Computed values

Formula  Space group  System  Theory  Remark  Isotropic hyperfine parameter a for zirconium-91 [MHz]
monoclinic ZrO2  P21/c  Mg on Zr's site next to Ti on Zr's site, charge -1, spin 1/2, about C1 symmetry, nucleus: Zr with 7 O at 2.06 to 2.26 Å, 2.26 Å from the atom with the most spin  PBEsol on HSE06 geometries  this charge is never the stable one; the isotropic part is numerically unsure by about 3 MHz; the isotropic part lacks core polarization  8.91